DFT results

Crystal & Symmetry & Theory & Remark & Result \\
\hline
Zn6Te5S & Cm & r2SCAN+D3(BJ) & - & hole effective mass (harmonic mean over directions) 0.315 m₀; highest phonon frequency at q = 0 for the cell used in the calculation 281.7 cm⁻¹; mixing energy relative to ZnTe and ZnS in the R$\bar{3}$m structure 14.7 meV atom⁻¹ \\
CsLaPbF$_6$ & P3 & hybrid DFT (HSE06) & doubtful & hole effective mass (harmonic mean over directions) 7.352 m₀ \\
GeSi6C7 & I-4m2 & mBJ & - & hole effective mass (harmonic mean over directions) 0.542 m₀ \\
KPbSeI & R3m & DFT (r2SCAN) & doubtful & hole effective mass (harmonic mean over directions) 1.325 m₀ \\
Na$_2$Al$_2$SeS$_3$ & P1 & MVS & - & hole effective mass (harmonic mean over directions) 1.921 m₀ \\
MgZnTl2F6 & Fm-3m & DFT-PBEsol & doubtful & hole effective mass (harmonic mean over directions) 1.683 m₀ \\
Ba$_2$SnO$_4$ & Pbam & DFT (r2SCAN) & - & hole effective mass (harmonic mean over directions) 1.813 m₀ \\
Cs$_2$Mg$_3$SiAs$_4$ & C222 & DFT (r2SCAN) & - & hole effective mass (harmonic mean over directions) 0.901 m₀; highest phonon frequency at q = 0 for the cell used in the calculation 376.4 cm⁻¹ \\
GaScCu2Se4 & I-42m & DFT-PBEsol & - & hole effective mass (harmonic mean over directions) 0.744 m₀; Hill shear modulus 11.61 GPa; modulus of elasticity (Hill average) 32.97 GPa; second-order elastic constant C$_{11}$ 81.14 GPa; second-order elastic constant C$_{12}$ 74.60 GPa \\
K$_2$MgGeSe$_2$S$_2$ & C2 & DFT (r2SCAN) & doubtful & hole effective mass (harmonic mean over directions) 1.377 m₀ \\
CsK$_2$F$_3$ & P$\bar{3}$m1 & DFT (LDA) & doubtful & hole effective mass (harmonic mean over directions) 3.673 m₀ \\
ordered Mg$_{0.5}$Hg$_{0.5}$Te & C2/m & r2SCAN-L & doubtful: the gap is so narrow that the bands may be inverted & hole effective mass (harmonic mean over directions) 0.620 m₀ \\
ordered Sn$_{0.75}$Ge$_{0.25}$S$_2$ & C2 & DFT (r2SCAN) & - & hole effective mass (harmonic mean over directions) 0.736 m₀; highest phonon frequency at q = 0 for the cell used in the calculation 399.1 cm⁻¹; mixing energy relative to GeS$_2$ and SnS$_2$ in the I$\bar{4}$2d structure -0.592 meV atom⁻¹ \\
SrZnTeO$_5$ & C2/c & DFT-PBEsol & - & hole effective mass (harmonic mean over directions) 1.957 m₀; highest phonon frequency at q = 0 for the cell used in the calculation 754.7 cm⁻¹ \\
ordered In$_{0.2}$Al$_{0.8}$N & I$\bar{4}$m2 & EV93 & doubtful & hole effective mass (harmonic mean over directions) 0.816 m₀ \\
Tl$_2$Pb$_2$S$_3$ & C2/m & rVV10 & - & hole effective mass (harmonic mean over directions) 0.215 m₀; Hill shear modulus 13.74 GPa; modulus of elasticity (Hill average) 35.39 GPa; Hill-averaged Poisson ratio 0.288; longitudinal sound velocity v$_l$ (polycrystalline) 2.487 km s⁻¹ \\
CsRbS2 & Pmc21 & DFT-PBEsol & - & hole effective mass (harmonic mean over directions) 0.932 m₀ \\
HgMgZn$_2$SeTe$_3$ & Pm & DFT (r2SCAN) & - & hole effective mass (harmonic mean over directions) 0.231 m₀; highest phonon frequency at q = 0 for the cell used in the calculation 281.9 cm⁻¹; mixing energy relative to HgZn$_3$SeTe$_3$ and HgMg$_3$SeTe$_3$ in the Amm2 structure 17.05 meV atom⁻¹ \\
Cd$_3$Zn$_4$S$_6$Se & R3m & DFT (LDA) & - & hole effective mass (harmonic mean over directions) 0.327 m₀ \\
Mg4Sn3GeSb8 & P1 & SOGGA & - & hole effective mass (harmonic mean over directions) 0.123 m₀ \\
CrFeF$_6$ & R$\bar{3}$ & DFT (r2SCAN) & not the ground state & hole effective mass (harmonic mean over directions) 4.995 m₀; highest phonon frequency at q = 0 for the cell used in the calculation 640.9 cm⁻¹; highest spin moment of any atom 4.191 μB; mixing energy relative to CrF$_3$ and FeF$_3$ in the R$\bar{3}$c structure -7.453 meV atom⁻¹ \\
LuScV2O8 & I-4 & optB88-vdW & - & hole effective mass (harmonic mean over directions) 2.027 m₀ \\
LaTlSSe & P$\bar{6}$m2 & r2SCAN+rVV10 & - & hole effective mass (harmonic mean over directions) 0.408 m₀ \\
SnZrGe$_2$O$_7$ & C2 & LAK & doubtful & hole effective mass (harmonic mean over directions) 2.117 m₀ \\
BaCaLaNbO$_6$ & I$\bar{4}$ & r2SCAN+D3(BJ)-ATM & doubtful & hole effective mass (harmonic mean over directions) 2.592 m₀ \\
CsSrTlI$_6$ & P312 & DFT (r2SCAN) & doubtful & hole effective mass (harmonic mean over directions) 2.173 m₀ \\
PbHg$_2$ZnTe$_4$ & R3m & DFT-PBEsol & - & hole effective mass (harmonic mean over directions) 0.431 m₀ \\
MgZnSi2P4 & I-4 & DFT (r2SCAN) & - & hole effective mass (harmonic mean over directions) 0.331 m₀ \\
BaH$_4$Pt & Immm, orthorhombic & DFT-PBEsol & - & hole effective mass (harmonic mean over directions) 0.525 m₀; Hill shear modulus 14.83 GPa; modulus of elasticity (Hill average) 39.38 GPa; Hill-averaged Poisson ratio 0.328; longitudinal sound velocity v$_l$ (polycrystalline) 2.906 km s⁻¹ \\
MgZn3Ge2O8 & R-3m & DFT (r2SCAN) & - & hole effective mass (harmonic mean over directions) 1.231 m₀; highest phonon frequency at q = 0 for the cell used in the calculation 758.8 cm⁻¹; mixing energy relative to Mg$_2$GeO$_4$ and Zn$_2$GeO$_4$ in the Fd$\bar{3}$m structure -2.431 meV atom⁻¹ \\
InAl$_2$GaPSb$_3$ & Cm & DFT-PBEsol & doubtful: the gap is so narrow that the bands may be inverted & hole effective mass (harmonic mean over directions) 0.124 m₀ \\
Al2GaInSb4 & P-4m2, tetragonal & DFT (r2SCAN) & - & hole effective mass (harmonic mean over directions) 0.128 m₀; Hill shear modulus 29.75 GPa; modulus of elasticity (Hill average) 74.60 GPa; second-order elastic constant C$_{11}$ 95.39 GPa; second-order elastic constant C$_{12}$ 19.12 GPa \\